Computed values

F on O's site in amorphous InGaZnO4 (cooled at 3 K/ps), at an O site originally bonded to Ga at 1.89 Å, Ga at 1.89 Å, Ga at 1.92 Å, Fermi level at the conduction band minimum, against ½F2 and ½O2 by HISS (remark: a learned potential made the glass; not checked against measurements; one site in one model; includes a lasting rearrangement of the glass) -> formation energy (charge +1) -0.63 eV, formation energy (charge -1) 0.08 eV
methylated amorphous SiO2 (a model of SiOCH), with 2.8 Si-CH3 and 1.4 OH per nm², reaction [C7H5O2]* + Ru(tmm)(CO)3 → [C7H5O2]Ru(tmm)(CO)2* + CO (Ru(tmm)(CO)3 = tricarbonyl(trimethylenemethane)ruthenium) at a full inhibitor layer of benzoic acid (bound by PhCOOH + OH* → C7H5O2* + H2O; 0.7 per nm²), 1.45 nm² cell by rev-vdW-DF2//r2SCAN+rVV10 (remark: not checked against measurements; one patch of a glass that a learned potential made; the slab may have a lower form) -> reaction energy (from the separated reactants to the adsorbed products) 1.05 eV, reaction energy (from the separated reactants to the separated products) 1.06 eV